RuO4 adsorbed on a full inhibitor layer of methanesulfonic acid (bound by MeSO3H + OH* → CH3SO3* + H2O; 3.4 per nm²), less one molecule per cell, on a-SiO2 slab with 4.1 surface OH per nm² (lateral cell area: 1.45 nm²) was studied in r²SCAN+rVV10 (remark: one patch of a glass that a learned potential made; the slab has a lower form), where its minimum interatomic distance between Ru of the adsorbed molecule and O of the inhibitor layer equals 3.16 Å, its vertical position of the precursor's Ru atom relative to the topmost non-hydrogen atom of the unperturbed layer, positive above equals -0.7 Å and its net Bader charge of the adsorbed molecule equals -0.02 e.